First-principles data

| crystal | system | theory | remark | ΔE_B(O 1s, initial state) with respect to the pristine-film O average [eV] | initial-state oxygen 1s core-electron binding energy minus that of the same atom without the defect [eV] |
|---|---|---|---|---|---|
| a-InGaZnO4 obtained at a quenching rate of 270 K ps⁻¹ | O atom (bonded to 2 Ga and 1 Zn; 3.89 Å from the defect) at an O vacancy holding two H (charge 0; as two H on metals; the missing O was bonded to 2 In, 1 Ga and 1 Zn; nearest metals Ga at 1.8 Å, In at 2.2 Å, In at 2.3 Å, Zn at 2.3 Å and In at 3.6 Å) | r2SCAN | not checked against measurements; a learned potential made the glass; with the core hole its sign may differ | 0.15 | -0.04 |